Calculated properties

Within optB88-vdW//rev-vdW-DF2, dissociation of adsorbed CH3C into CH2C* and H* on Al-terminated Al3Ti(110) (remark: the same calculation in rev-vdW-DF2 missed its lab check) is found to have an activation barrier relative to the adsorbed reactant of 0.70 eV.